Calculated properties

crystal, space group, system, functional, formation energy [eV/atom], experimental value
Sc2Ru3Si, P6_3/mmc, -, r²SCAN, -0.62, -
Sc3V11C12, Cm, -, r²SCAN, -0.42, -
Bi3ThGe5BO18, P1, -, r2SCANh, -1.97, -
CsZr12Sb8N8, R-3m, -, r²SCAN, -1.26, -
Ni11RuP4, P1, without spin polarization, r²SCAN, -0.41, -
YCo14Ni6Al2B6, R3m, -, r²SCAN, -0.26, -
NaLiAl2O4, P2/m, -, r²SCAN, -2.85, -
TaNi2Se2, Pnma, -, r2SCAN+rVV10, -0.57, -
Ba2MgNb4O9, P4/mmm, -, r²SCAN, -2.71, -
Sc6Mg2B8F, P-3m1, -, r²SCAN, -0.94, -
Li2SnSe3, Cmc2_1, -, r2SCAN+rVV10, -0.93, -
PdSc4Ge3O14, R-3m, -, r²SCAN, -2.59, -
Pt4Ga3Ge5, P-43m, -, r²SCAN, -0.44, -
Ni5Nb3O12, R3, -, r²SCAN, -1.99, -
PbSnTa2S4, Cm, no spin, r2SCAN+rVV10, -0.92, -
beta-potassium ditelluride, -, -, r2SCAN+rVV10, -1.00, -
strontium magnesium tantalate, P2_1/c, -, r²SCAN, -3.32, -
Zn2Fe3RhO8, Cm, -, r2SCAN+U, -1.57, -
TiTa2B6, R-3m, -, r²SCAN, -0.85, -
2H β-gallium(II) selenide, -, -, HSE06+D3, -0.67, GaSe (phase not stated): formation enthalpy = -38 kcal/mol (298 K)
Sn7Nb12O44, P-1, -, r²SCAN, -2.52, -
pyrite-type palladium diarsenide, -, -, r²SCAN, -0.35, -
Bi3AsO6, C2/m, -, r²SCAN, -1.25, -
HgZnBe2Te4, P2221, -, r2SCAN+rVV10, -0.39, -
Ni5AlPb2, I4/mmm, -, r²SCAN, -0.10, -
KBeAs, P4/nmm, -, HSE06+D3, -0.47, -
CaLu2HfSe6, C2, -, r²SCAN, -1.92, -
LuTi30C31, R-3, -, PBEsol, -0.88, -
HoInS2, R-3m, -, r2SCAN+rVV10, -1.63, -
Sc3TlB5, R-3m, -, r²SCAN, -0.75, -
copper barium tin sulfide, C222_1, -, r²SCAN, -0.94, -
Y2GaHf3N3, Cmcm, -, r²SCAN, -1.51, -